Computed values

monoclinic Cs$_{2}$S$_{2}$O$_{5}$ in P2$_{1}$/m by r2SCAN+rVV10 => V/N 19.6 Å³/atom
orthorhombic TaTiB in Fmmm by DFT (r2SCAN) => V/N 13.1 Å³/atom
hexagonal Pd$_{9}$SrAs$_{2}$P$_{3}$ in P6$_{3}$/mmc by DFT (r2SCAN) => V/N 17.5 Å³/atom
monoclinic CaBCl$_{5}$ in Cm by r2SCAN+rVV10 => V/N 31.2 Å³/atom